Task: estimate the r2SCAN result for CsNaLiLaI6 in R3 (remark: doubtful).
Answer: hole effective mass (harmonic mean over directions) 1.558 mₑ

Q: What does BEEF-vdW give for KRb3Tl4S4 in P3m1?
A: The hole effective mass (harmonic mean over directions) is 1.498 mₑ and the ΔH_mix relative to RbTlS (P3m1) and KTlS (P3m1) is 0.585 meV atom⁻¹.

Q: What does LDA give for RbBaAs in P63/mmc?
A: The hole effective mass (harmonic mean over directions) is 0.150 mₑ.

Q: What does r2SCAN+D3(BJ)-ATM give for Tl2PdO2 in Cmc21 (remark: doubtful: the gap is so narrow that the bands may be inverted)?
A: The hole effective mass (harmonic mean over directions) is 0.631 mₑ.